DFT results

compound & space group & functional & result \\
\hline
C12H14N4 & P-1 & r2SCAN+rVV10 & elastic constant (C44) 8.3 GPa; elastic constant (C55) 31.0 GPa; elastic constant (C66) 8.3 GPa; elastic constant (C14) 4.3 GPa; elastic constant (C15) 17.2 GPa; elastic constant (C16) 4.2 GPa \\
MnBaPF & P4/nmm & r2SCAN & elastic constant (C11) 115 GPa; elastic constant (C12) 18.5 GPa; elastic constant (C13) 40.1 GPa; elastic constant (C33) 88.1 GPa; elastic constant (C44) 36.6 GPa; elastic constant (C66) 33.1 GPa \\
Ga2ZnNi4Y & R-3m & r2SCAN & elastic constant (C11) 229 GPa; elastic constant (C12) 118 GPa; elastic constant (C13) 83.0 GPa; elastic constant (C33) 159 GPa; elastic constant (C44) 46.7 GPa; elastic constant (C14) -19.5 GPa \\
AgIrMg2 & Fm-3m & r2SCAN & elastic constant (C11) 120 GPa; elastic constant (C12) 105 GPa; elastic constant (C44) 75.7 GPa \\
Al2GaY2 & C2/m & r2SCAN & elastic constant (C46) -2.0 GPa \\
CrMn2Se4 & P-1 & r2SCAN & elastic constant (C45) -5.4 GPa; elastic constant (C46) 6.4 GPa; elastic constant (C56) 2.5 GPa \\
Ga2Ni3Tm & P6/mmm & r2SCAN & elastic constant (C11) 229 GPa; elastic constant (C12) 88.9 GPa; elastic constant (C13) 97.1 GPa; elastic constant (C33) 279 GPa; elastic constant (C44) 66.4 GPa \\
Ru2SeS3 & P21 & r2SCAN & elastic constant (C46) 1.7 GPa \\
MgSc2NbN4 & P2/m & r2SCAN & elastic constant (C46) -4.5 GPa \\
NbZrO4 & I41md & r2SCAN & elastic constant (C11) 431 GPa; elastic constant (C12) 51.8 GPa; elastic constant (C13) 163 GPa; elastic constant (C33) 403 GPa; elastic constant (C44) 82.6 GPa; elastic constant (C66) 31.9 GPa \\
RhTmGe & Pnma & r2SCAN & elastic constant (C11) 213 GPa; elastic constant (C12) 74.0 GPa; elastic constant (C13) 94.4 GPa; elastic constant (C22) 225 GPa; elastic constant (C23) 126 GPa; elastic constant (C33) 202 GPa \\
Ag5AsSe4 & P1 & r2SCAN+rVV10 & elastic constant (C44) 12.3 GPa; elastic constant (C55) 11.5 GPa; elastic constant (C66) 11.5 GPa; elastic constant (C14) 0.0 GPa; elastic constant (C15) -6.5 GPa; elastic constant (C16) -0.8 GPa \\